Computed values

formula	theory	remark	Bi interstitial(cy) migration barrier along [001] [eV]	Bi interstitial(cy) migration barrier along [1-30] [eV]
Bi diffusion along the Σ5 (310)[001] symmetric tilt grain boundary in fcc Cu	RPBE	the same calculation in r2SCAN missed its lab check; may depend on the cell's width	1.11	1.28